a short-circuited Mo(110)/Hf0.5Zr0.5O2(001)/Mo(110) capacitor with a polar Pca2_1 film (8 cation planes thick, ordered alloy, bcc Mo strained to fit the film, abrupt single-domain model, polarization counted from cubic fluorite, with 1/2 O removed and 1/2 N added for each outermost cation at its top interface, polarized toward the top interface) was studied in TASK on r²SCAN+rVV10 geometries (remark: not checked against measurements), where its change in conduction band offset at the top electrode relative to the stoichiometric interface equals -0.07 eV.

Within scalar-relativistic r²SCAN, a free pair of neutral chlorine and titanium atoms (lowest-energy state found, μ > 0 for Ti(δ+) polarity) is found to have an electric dipole moment μ(r = 0.2 Å) of -1.05 D, an electric dipole moment μ(r = 0.25 Å) of -1.54 D, an electric dipole moment μ(r = 0.3 Å) of 0.86 D, an electric dipole moment μ(r = 0.35 Å) of 0.55 D, an electric dipole moment μ(r = 0.4 Å) of 0.82 D and an electric dipole moment μ(r = 0.45 Å) of 5.23 D.

An O atom (bonded to 2 In and 1 Ga at 1.81 to 2.17 Å) in amorphous In-Ga-Zn oxide (In:Ga:Zn = 1:3:2) (defect-free, quenched sample 4) was studied in r²SCAN (remark: such values missed their lab check; a learned potential made the glass), where its ¹⁷O quadrupole coupling constant (C_Q) equals 4.66 MHz and its EFG asymmetry parameter η equals 0.46.

a 3-atom Cu cluster on Mo(110), with half a layer of O in threefold hollows (2×1) (lowest form found, unreacted with the surface) was studied in GGA-PBEsol (remark: the same calculation in r2SCAN+rVV10 missed its lab check; rests on an intact structure that is metastable against reacting with the surface), where its binding energy of one atom to the rest of the adsorbed cluster, relative to an isolated adatom (positive if bound) equals 0.43 eV.

Within B3LYP-D4/C-PCM with no outer waters, Cu(OH)4⁻ (aq) (singlet, square-planar structure) is found to have a Cu–O distance to the hydroxido ligand of 1.837 Å.

Within r²SCAN, a Ge dangling bond (backed by two Ge and one O) with P in place of the Ge near the interface of Al2O3 on Ge(001) (at a depth of 0.8 Å in Ge, measured from interface 1 between its upper (001) face and Al2O3) (remark: one site in one model; shallow levels aren't counted) is found to have a stable charge state throughout the Ge band gap of 0.00 e.

The reaction Ru(chd)(CO)3 → C9H7O3Ru* + H* (by C-H scission; Ru(chd)(CO)3 = tricarbonyl(1,3-cyclohexadiene)ruthenium) at a full inhibitor layer of butylphosphonic acid (bound by BuPO3H2 → PC4H10O3* + ½ H2; 5.7 per nm²) on bare Ru(0001) (1.57 nm² cell, gas at 10 Pa) was studied in transition-state theory on rev-vdW-DF2//r²SCAN+rVV10 (remark: not checked against measurements; a surface atom is drawn up, over an unknown barrier; from a constrained structure, not a true saddle; the reference layer relaxed to a lower form; with estimated vibrations), where its log10 of the first-order rate constant for reaction of the adsorbed species, in s⁻¹, at 250 °C equals -54.0.

Within r²SCAN, interstitial La in a-Si:H with 10 at.% H (in charge state +2, EF = (E_VBM + E_CBM)/2, averaged over the most favourable site per cell) (remark: not checked against measurements; a learned potential made the glass; charge or spin leaves the guest in some cells; the glass settled further in some cells) is found to have a formation energy with μ_La = E(bulk La) of -1.32 eV and an E_sol (ref. free La atom) of -5.25 eV.